First-principles data

At the HSE06 on r2SCAN geometries level, an O atom (bonded to 1 Ga and 2 Zn; 3.00 Å from the defect) at an O vacancy holding two H (charge 0; as two H on metals; the missing O was bonded to 2 Ga and 1 Zn; nearest metals Ga at 1.8 Å, Zn at 2.0 Å, Zn at 3.0 Å, Zn at 3.1 Å and Ga at 3.2 Å) in amorphous ternary oxide containing gallium and zinc in a mole ratio of 1 to 1 (remark: such values missed their lab check; a learned potential made the glass; includes a lasting rearrangement of the glass) shows a quadrupole coupling C_Q of ¹⁷O of 5.66 MHz. At the ωB97M-V//r2SCAN+rVV10 level, the reaction O-H* + InMe3 → O-InMe2* + CH4 (first ligand exchange) on GaN(0001) with three quarters of the topmost Ga atoms bearing OH and the remaining quarter bearing H2O (1.05 nm² cell) (remark: r2SCAN+rVV10 missed its lab check on barriers; other bonds change too; the polar slab has an unscreened field) shows an activation barrier (from the adsorbed state) of 0.44 eV, a transition-state energy (relative to the separated reactants) of -0.50 eV, a reverse barrier (from the adsorbed products) of 1.81 eV and an overall barrier (largest rise from any state to a later one, desorption included) of 0.44 eV. According to HSE06 on r2SCAN geometries, a Ga atom (bonded to 4 O at 1.81 to 1.86 Å) in amorphous In-Ga-Zn oxide (In:Ga:Zn = 1:1:2) (defect-free, quenched sample 8) (remark: such values missed their lab check; a learned potential made the glass) has a quadrupole coupling C_Q of ⁷¹Ga of 9.8 MHz. According to r²SCAN, atomic Ir incorporated interstitially in silicon-rich a-SiN:H ([H] = 13 at.%) (charge +1, Fermi level at mid-gap, mean over cells' lowest sites) (remark: not checked against measurements; the glass is a bond-switching model; the glass settled further in some cells) has a solution energy (against bulk Ir) of 0.85 eV and a solution energy (against a free Ir atom) of -6.26 eV. According to LDA, monoclinic (P21/c) Hf0.25Zr0.75O2 with Mg on 3.12% of the cation sites and compensating vacancies on 1.56% of the O sites (stress-free, one quasi-random Zr24Hf7MgO63 cell) (remark: not checked against measurements) has a mean optical permittivity of 5.14. According to HSE06, C interstitial near the nitrided SiO2/4H-SiC interface on the polar faces (0.6 Å into the amorphous SiO2 from interface 2, the C face, (000-1), of 4H-SiC against nitrided SiO2, bonded to 2 C at charge +2, bonded to 1 C + 3 Si at charge -2) (remark: one site in one model; one charge is only metastable; includes a wider rearrangement of the stack; its depth differs with its charge; this method missed its lab check; includes rebonding) has a vertical level above valence band of 4H-SiC (charge -2 to -1) of 2.64 eV, a relaxation energy after the vertical transition (charge -2 to -1) of 1.81 eV and a mass-weighted displacement ΔQ between the charge states (-1/-2) of 7.9 amu^½ Å. According to r2SCAN+rVV10, one N2 molecule in GeSe2 in non-crystalline form (at one cell's bottleneck, centred 2.51 Å from the nearest atom of the undisturbed glass, closest contact N to Se 2.97 Å, at the transition state) (remark: a learned potential made the glass) has a harmonic wavenumber of the guest with the glass held still (highest mode) of 2460 cm-1, a harmonic wavenumber of the guest with the glass held still (2nd highest mode) of 200 cm-1, a harmonic wavenumber of the guest with the glass held still (3rd highest mode) of 150 cm-1, a harmonic wavenumber of the guest with the glass held still (4th highest mode) of 120 cm-1 and a harmonic wavenumber of the guest with the glass held still (5th highest mode) of 110 cm-1. According to r2SCAN ΔSCF on r2SCAN+rVV10 geometries, a Si atom (in SiH3; bonded to 3 H, and to N of the surface) of the adsorbed product of the step N-H* + SiH3(NiPr2) → N-SiH3* + HNiPr2 on fully NH-covered TiN(111), with NH on the N sites that continue the bulk lattice (coverage 1.08 per nm²) (remark: not checked against measurements; an idealized termination; the product may have lower forms) has an initial-state part of the Si 2p3/2 shift (relative to Si bonded to 3 H and N in gaseous SiH3(NiPr2), after adding the adsorbate-free surface's work function) of -0.83 eV. At the rev-vdW-DF2 with HSE06 band edges level, a Be substitutional on Zn in cubic ZnS (with the pure elements as reservoirs) (remark: not checked against measurements) shows a formation energy with Fermi level in mid gap of -0.48 eV and a most stable charge with Fermi level in mid gap of 0.00 e. At the optB86b-vdW on r2SCAN geometries level, Mo migration by the vacancy mechanism in Ru2Al3 (I4/mmm) (on Al's site, paired with a vacancy of Al) (remark: not checked against measurements) shows a solute-vacancy binding energy (positive if they attract) of 0.22 eV. At the PBE0-D3(BJ)//ωB97X-D3(BJ) level, the reactant complex of the gas-phase oxidative addition RhCl(PF3) + PH3 → RhH(PH2)Cl(PF3) (triplet) (remark: not checked against measurements) shows an enthalpy at 298 K relative to the separated reactants of -105.1 kJ/mol. According to transition-state theory with Eckart tunneling on r2SCAN-D4//ωB97X-D3(BJ), the homogeneous gas reaction in which Pt(CH3)2(CO)2 and SiCl(CH3)3 swap ligands to yield Pt(CH3)Cl(CO)2 and Si(CH3)4 (remark: not checked against measurements) has a log10 of the rate constant in cm³ molecule⁻¹ s⁻¹ (100 °C, high-pressure limit) of -44.2, a log10 of the rate constant in cm³ molecule⁻¹ s⁻¹ (200 °C, high-pressure limit) of -38.2, a log10 of the rate constant in cm³ molecule⁻¹ s⁻¹ (300 °C, high-pressure limit) of -34.2 and a log10 of the rate constant in cm³ molecule⁻¹ s⁻¹ (400 °C, high-pressure limit) of -31.4.